DFT results

Calculations on trigonal GaAlNP (P3m1, No. 156) with DFT-PBEsol yield a compression modulus of 110 GPa.